[PBEsol] Li₁₀N₃Br in P6̄m2, no. 187: lowest optical phonon at the zone centre (negative if imaginary) = 22.46 cm⁻¹